DFT results

r2SCAN+D3(BJ) gives trigonal Sn2GeS3Se3 [P3m1] an energy of formation of -0.40 eV/atom.

PET-MAD-S 1.6 (machine-learned potential) gives VWMoSi6 [Fmm2] an energy of formation of -0.40 eV/atom.

DFT (r2SCAN) gives cubic Sn2Cu [Fm-3m] an energy of formation of 0.09 eV/atom.

hybrid DFT (HSE06) predicts that rhombohedral ZnK4Sb2 [R-3m] has an energy of formation of -0.50 eV/atom.

DFT (PBEsol) gives orthorhombic CsPS3 [Immm] an energy of formation of -0.74 eV/atom.

DFT (r2SCAN) gives monoclinic SnSc2Se3S [Cm] an energy of formation of -1.54 eV/atom.

hybrid DFT (HSE06) gives tetragonal Ga2GeS [I-42d] an energy of formation of -0.36 eV/atom.

r2SCAN+SOC predicts that tetragonal AlAu2Pd2 [I4/mmm] has an energy of formation of -0.51 eV/atom.

hybrid DFT (HSE06) gives hexagonal Ag3Pd2Mg [P6/mmm] an energy of formation of -0.14 eV/atom.

RPA@r2SCAN predicts that monoclinic PtSrP2 [P2/m] (remark: doubtful: it includes the strain energy of another functional's geometry) has an energy of formation of -0.94 eV/atom.

DFT (PBEsol) gives hexagonal RhZr3Si3Ge2 [P-62m] an energy of formation of -0.64 eV/atom.

hybrid DFT (HSE06) predicts that cubic AlPtRuMg [F-43m] (remark: doubtful: it includes the strain energy of another functional's geometry) has an energy of formation of -0.86 eV/atom.

DFT (PBEsol) gives tetragonal Al2CuLiSe4 [I-42m] an energy of formation of -0.81 eV/atom.

optB86b-vdW gives PtAgCu2 [Cmmm] (remark: doubtful: it includes the strain energy of another functional's geometry) an energy of formation of -0.07 eV/atom.

DFT (PBEsol) predicts that hexagonal GaBr2I [P6_3/mmc] has an energy of formation of -0.41 eV/atom.

DFT (r2SCAN) predicts that orthorhombic AgLi3Ba4P4 [Imm2] has an energy of formation of -1.05 eV/atom.

MACE-MPA-0 (machine-learned potential) gives tetragonal Zn4TiSc3 [P4/mmm] an energy of formation of -0.32 eV/atom.

BEEF-vdW gives trigonal Nb3HfC2P2 [P3m1] (remark: doubtful: it includes the strain energy of another functional's geometry) an energy of formation of -0.91 eV/atom.

BEEF-vdW gives Ba6SrCa2Zn3 [Cmm2] an energy of formation of -0.10 eV/atom.

DFT (LDA) predicts that TiTe2 [I4/mmm] (remark: doubtful: it includes the strain energy of another functional's geometry) has an energy of formation of -0.15 eV/atom. When TiTe2 (P-3m1) is measured, the formation enthalpy is -50.9 kcal/mol.

vdW-DF2 predicts that CsBiS2 [R-3m] has an energy of formation of -1.08 eV/atom.

DFT (PBEsol) predicts that Ga2AlAsTe3 [Cm] has an energy of formation of -0.31 eV/atom.

PET-OMat-S (machine-learned potential) predicts that CdSiN2 [R-3m] has an energy of formation of 0.41 eV/atom.

DFT (LDA) predicts that Zr3Pt3Ge2C [I-4m2] has an energy of formation of -0.50 eV/atom.

PET-OMat-S (machine-learned potential) predicts that orthorhombic Al3AsSb2 [Imm2] has an energy of formation of -0.24 eV/atom.

r2SCAN+D3(BJ)-ATM predicts that tetragonal Al2Ga2B3As7 [I-4m2] has an energy of formation of -0.15 eV/atom.

DFT (PBEsol) predicts that tetragonal Ta2SrBaO6 [P4/mmm] has an energy of formation of -2.97 eV/atom.

DFT (PBEsol) gives MgHg2Se2Te [Cmc21] an energy of formation of -0.50 eV/atom.

PET-MAD-S 1.6 (machine-learned potential) gives rhombohedral InCuTe2 [R3m] an energy of formation of -0.33 eV/atom. As measured, InCuTe2 (I-42d) has a formation enthalpy of -107.1 kJ/mol.

optPBE-vdW predicts that monoclinic PbCuSr2Te4 [P2/m] has an energy of formation of -0.83 eV/atom.

RPA@r2SCAN gives TaS [P63/mmc] an energy of formation of -0.90 eV/atom.

PET-OMAD-S (machine-learned potential) gives cubic AuPdYMg [F-43m] an energy of formation of -0.78 eV/atom.